Simulation summary

With r²SCAN, we obtain for Ti$_{4}$Cr$_{9}$ in R-3m a Ti 3d orbital occupancy per atom of 2.8, a titanium 3d band centre (filled states only, Fermi level at zero) of -1.50 eV, a Cr 3d orbital occupancy per atom of 5.2 and a chromium 3d band centre (filled states only, Fermi level at zero) of -1.75 eV. With r²SCAN, we obtain for HfZr2Pd4Sb4 in Pm a Hf 5d orbital occupancy per atom of 3.0, a hafnium 5d band centre (filled states only, Fermi level at zero) of -2.75 eV, a Zr 4d orbital occupancy per atom of 3.1, a zirconium 4d band centre (filled states only, Fermi level at zero) of -2.54 eV, a Pd 4d orbital occupancy per atom of 9.3 and a palladium 4d band centre (filled states only, Fermi level at zero) of -3.68 eV. Calculations on KScCu2P2 in P-3m1 with r²SCAN yield a K 3p orbital occupancy per atom of 6.0, a potassium 3p band centre (filled states only, Fermi level at zero) of -15.26 eV, a Sc 3d orbital occupancy per atom of 1.9, a scandium 3d band centre (filled states only, Fermi level at zero) of -3.15 eV, a Cu 3d orbital occupancy per atom of 9.7 and a copper 3d band centre (filled states only, Fermi level at zero) of -3.73 eV. Calculations on CaRh$_{6}$SbAs$_{3}$ in P-6m2 with r²SCAN yield an As 4s orbital occupancy per atom of 1.6, an arsenic 4s band centre (filled states only, Fermi level at zero) of -12.20 eV, an As 4p orbital occupancy per atom of 3.5 and an arsenic 4p band centre (filled states only, Fermi level at zero) of -4.64 eV. Calculations on Sc$_{3}$MnGa$_{3}$Ge$_{2}$ in P-62m with r²SCAN yield a Sc 3d orbital occupancy per atom of 1.9, a scandium 3d band centre (filled states only, Fermi level at zero) of -2.20 eV, a Mn 3d orbital occupancy per atom of 5.8, a manganese 3d band centre (filled states only, Fermi level at zero) of -2.61 eV, a Ga 4s orbital occupancy per atom of 1.1 and a gallium 4s band centre (filled states only, Fermi level at zero) of -7.09 eV. Calculations on PdCuSn4 in I4/mcm with r²SCAN yield a Pd 4d orbital occupancy per atom of 9.3, a palladium 4d band centre (filled states only, Fermi level at zero) of -3.82 eV, a Cu 3d orbital occupancy per atom of 9.8, a copper 3d band centre (filled states only, Fermi level at zero) of -3.22 eV, a Sn 5s orbital occupancy per atom of 1.6 and a tin 5s band centre (filled states only, Fermi level at zero) of -7.11 eV. With r²SCAN, we obtain for HfNb2AlC2 in P63/mmc a Hf 5d orbital occupancy per atom of 2.9, a Nb 4d orbital occupancy per atom of 4.1, a niobium 4d band centre (filled states only, Fermi level at zero) of -3.01 eV, an Al 3p orbital occupancy per atom of 2.1, an aluminum 3p band centre (filled states only, Fermi level at zero) of -2.79 eV and a C 2p orbital occupancy per atom of 3.2. Calculations on Rb$_{4}$K$_{3}$O$_{2}$I$_{3}$ in Immm with r²SCAN+rVV10 yield an I 5p orbital occupancy per atom of 5.7 and an iodine 5p band centre (filled states only, valence band top at zero) of -3.82 eV. Calculations on Sc$_{6}$AuBi$_{2}$ in P-62m with r²SCAN yield a Sc 3d orbital occupancy per atom of 1.9, a scandium 3d band centre (filled states only, Fermi level at zero) of -1.62 eV, an Au 5d orbital occupancy per atom of 9.5, a gold 5d band centre (filled states only, Fermi level at zero) of -5.43 eV, a Bi 6s orbital occupancy per atom of 1.7 and a bismuth 6s band centre (filled states only, Fermi level at zero) of -11.75 eV. With r²SCAN+rVV10, we obtain for BaCdGeS$_{4}$ in Fdd2 a Ge 4p orbital occupancy per atom of 2.2, a S 3p orbital occupancy per atom of 4.9 and a sulfur 3p band centre (filled states only, valence band top at zero) of -1.56 eV. Calculations on Ba2MgIn3Al4 in P-4m2 with r²SCAN yield a Ba 5p orbital occupancy per atom of 6.0, a barium 5p band centre (filled states only, Fermi level at zero) of -13.84 eV, an In 5s orbital occupancy per atom of 1.1, an indium 5s band centre (filled states only, Fermi level at zero) of -6.14 eV, an In 5p orbital occupancy per atom of 2.5 and an indium 5p band centre (filled states only, Fermi level at zero) of -2.80 eV. With r²SCAN, we obtain for BaF$_{4}$ in P2$_{1}$/m a Ba 5p orbital occupancy per atom of 6.0, a barium 5p band centre (filled states only, valence band top at zero) of -8.54 eV, a F 2p orbital occupancy per atom of 5.4 and a fluorine 2p band centre (filled states only, valence band top at zero) of -1.76 eV. Calculations on NiCu$_{3}$ in Fm-3m with r²SCAN yield a Ni 3d orbital occupancy per atom of 9.0, a nickel 3d band centre (filled states only, Fermi level at zero) of -1.43 eV, a Cu 3d orbital occupancy per atom of 9.8 and a copper 3d band centre (filled states only, Fermi level at zero) of -2.97 eV. With r²SCAN, we obtain for CrMnB in C2/c a Cr 3d orbital occupancy per atom of 5.1, a chromium 3d band centre (filled states only, Fermi level at zero) of -2.49 eV, a Mn 3d orbital occupancy per atom of 5.8, a manganese 3d band centre (filled states only, Fermi level at zero) of -2.45 eV, a B 2p orbital occupancy per atom of 2.7 and a boron 2p band centre (filled states only, Fermi level at zero) of -4.53 eV. Calculations on NbIrSn in F-43m with r²SCAN yield a Nb 4d orbital occupancy per atom of 4.1, a niobium 4d band centre (filled states only, valence band top at zero) of -2.04 eV, an Ir 5d orbital occupancy per atom of 8.0, an iridium 5d band centre (filled states only, valence band top at zero) of -2.92 eV, a Sn 5s orbital occupancy per atom of 1.3 and a tin 5s band centre (filled states only, valence band top at zero) of -7.72 eV. Calculations on CsCuCl3 in P6122 with r²SCAN+U+rVV10 yield a Cs 5p orbital occupancy per atom of 6.0, a cesium 5p band centre (filled states only, valence band top at zero) of -6.20 eV, a Cu 3d orbital occupancy per atom of 9.3, a copper 3d band centre (filled states only, valence band top at zero) of -3.31 eV, a Cl 3p orbital occupancy per atom of 5.6 and a chlorine 3p band centre (filled states only, valence band top at zero) of -1.69 eV. With r²SCAN, we obtain for Ti$_{6}$ZnTe$_{2}$ in P-62m a Te 5p orbital occupancy per atom of 4.4 and a tellurium 5p band centre (filled states only, Fermi level at zero) of -5.35 eV. Calculations on RbAuSe$_{3}$ in C2/c with r²SCAN+rVV10 yield a Rb 4p orbital occupancy per atom of 6.0, a rubidium 4p band centre (filled states only, valence band top at zero) of -10.75 eV, an Au 5d orbital occupancy per atom of 9.6, a gold 5d band centre (filled states only, valence band top at zero) of -3.33 eV, a Se 4p orbital occupancy per atom of 4.4 and a selenium 4p band centre (filled states only, valence band top at zero) of -2.68 eV. With r²SCAN, we obtain for BaMg4Ge2Si in P4/mmm a Si 3p orbital occupancy per atom of 4.5 and a silicon 3p band centre (filled states only, Fermi level at zero) of -2.62 eV. With r²SCAN+rVV10, we obtain for RbPaOCl$_{4}$ in C2/m an O 2p orbital occupancy per atom of 4.4, an oxygen 2p band centre (filled states only, valence band top at zero) of -2.42 eV, a Cl 3p orbital occupancy per atom of 5.3 and a chlorine 3p band centre (filled states only, valence band top at zero) of -1.04 eV. With r²SCAN+U, we obtain for monoclinic NaCo(SO₄)F·2H₂O in P2₁/m a Co 3d orbital occupancy per atom of 7.2, a cobalt 3d band centre (filled states only, valence band top at zero) of -2.04 eV, a H 1s orbital occupancy per atom of 0.4, a hydrogen 1s band centre (filled states only, valence band top at zero) of -7.97 eV, a S 3p orbital occupancy per atom of 1.2 and a sulfur 3p band centre (filled states only, valence band top at zero) of -6.64 eV. Calculations on MoPd$_{4}$Pt$_{4}$ in I4/mmm with r²SCAN yield a Mo 4d orbital occupancy per atom of 4.9, a molybdenum 4d band centre (filled states only, Fermi level at zero) of -3.69 eV, a Pd 4d orbital occupancy per atom of 9.2, a palladium 4d band centre (filled states only, Fermi level at zero) of -2.97 eV, a Pt 5d orbital occupancy per atom of 8.9 and a platinum 5d band centre (filled states only, Fermi level at zero) of -3.52 eV. With r²SCAN+rVV10, we obtain for C$_{7}$H$_{14}$CuN$_{4}$S$_{2}$ in P2$_{1}$ a Cu 3d orbital occupancy per atom of 9.3, a copper 3d band centre (filled states only, valence band top at zero) of -2.44 eV, a C 2p orbital occupancy per atom of 2.8, a carbon 2p band centre (filled states only, valence band top at zero) of -5.09 eV, a N 2p orbital occupancy per atom of 3.7 and a nitrogen 2p band centre (filled states only, valence band top at zero) of -4.73 eV. Calculations on C$_{15}$H$_{16}$N$_{2}$O in Cc with r²SCAN+rVV10 yield a N 2p orbital occupancy per atom of 3.3 and a nitrogen 2p band centre (filled states only, valence band top at zero) of -5.81 eV. Calculations on Gd$_{6}$CrSi$_{2}$S$_{14}$ in P1 with r²SCAN yield a S 3p orbital occupancy per atom of 4.7 and a sulfur 3p band centre (filled states only, valence band top at zero) of -4.00 eV. With r²SCAN, we obtain for double perovskite Nd$_{2}$MgIrO$_{6}$ a Nd 5d orbital occupancy per atom of 1.2, a neodymium 5d band centre (filled states only, valence band top at zero) of -4.26 eV, an Ir 5d orbital occupancy per atom of 6.7, an iridium 5d band centre (filled states only, valence band top at zero) of -3.49 eV, an O 2p orbital occupancy per atom of 5.0 and an oxygen 2p band centre (filled states only, valence band top at zero) of -3.82 eV. Calculations on PbZnIn$_{2}$O$_{6}$ in R3 with r²SCAN yield a Pb 6s orbital occupancy per atom of 0.9, a lead 6s band centre (filled states only, valence band top at zero) of -6.85 eV, a Pb 6p orbital occupancy per atom of 0.9, a lead 6p band centre (filled states only, valence band top at zero) of -3.16 eV, a Zn 3d orbital occupancy per atom of 9.9 and a zinc 3d band centre (filled states only, valence band top at zero) of -3.95 eV. Calculations on ordered Ti$_{2}$In$_{2.5}$Al$_{0.5}$ in P4/m with r²SCAN yield a Ti 3d orbital occupancy per atom of 3.0, a titanium 3d band centre (filled states only, Fermi level at zero) of -1.31 eV, an In 5s orbital occupancy per atom of 1.1, an indium 5s band centre (filled states only, Fermi level at zero) of -6.12 eV, an In 5p orbital occupancy per atom of 2.3 and an indium 5p band centre (filled states only, Fermi level at zero) of -3.47 eV. Calculations on Zr$_{5}$FeBi$_{3}$ in P-62m with r²SCAN yield a Bi 6p orbital occupancy per atom of 3.5 and a bismuth 6p band centre (filled states only, Fermi level at zero) of -3.64 eV. Calculations on Co$_{3}$Sn$_{2}$Se$_{2}$ in R-3m with r²SCAN yield a Co 3d orbital occupancy per atom of 8.0, a cobalt 3d band centre (filled states only, Fermi level at zero) of -1.69 eV, a Sn 5s orbital occupancy per atom of 1.6, a tin 5s band centre (filled states only, Fermi level at zero) of -7.53 eV, a Sn 5p orbital occupancy per atom of 2.5 and a tin 5p band centre (filled states only, Fermi level at zero) of -3.71 eV. Calculations on Ce$_{3}$NiGe$_{2}$ in Pnma with r²SCAN yield a Ce 5d orbital occupancy per atom of 2.2, a cerium 5d band centre (filled states only, Fermi level at zero) of -1.98 eV, a Ce 4f orbital occupancy per atom of 1.1, a cerium 4f band centre (filled states only, Fermi level at zero) of -0.44 eV, a Ni 3d orbital occupancy per atom of 8.8 and a nickel 3d band centre (filled states only, Fermi level at zero) of -2.07 eV. With r²SCAN, we obtain for Sc$_{3}$Cu in Cmcm a Sc 3d orbital occupancy per atom of 1.9, a scandium 3d band centre (filled states only, Fermi level at zero) of -1.15 eV, a Cu 3d orbital occupancy per atom of 9.6 and a copper 3d band centre (filled states only, Fermi level at zero) of -3.58 eV.